Calculated properties

r2SCAN meta-GGA run on Ru_Sc at the CSL interface between Al3Sc(111) and wurtzite AlN(000-1) with N termination of the AlN, most favorable segregation site, 1 solute per 1.16 nm², supercell with 4:13 surface cells, rotation angle 13.9°, in-plane strains in AlN of 3.2% and 3.2% (remark: an idealized interface, with no sites tried inside the AlN) finished: solute-to-nearest-N distance for the Ru solute = 2.45 Å, solute-to-nearest-Al distance for the Ru solute = 2.46 Å, solute-to-nearest-Sc distance for the Ru solute = 3.37 Å, net atomic charge of the Ru solute (Bader) = -3.51 e, Hirshfeld magnetic moment of the Ru solute = 0.00 μB, ruthenium solute atomic volume from Voronoi analysis = 15.7 Å^3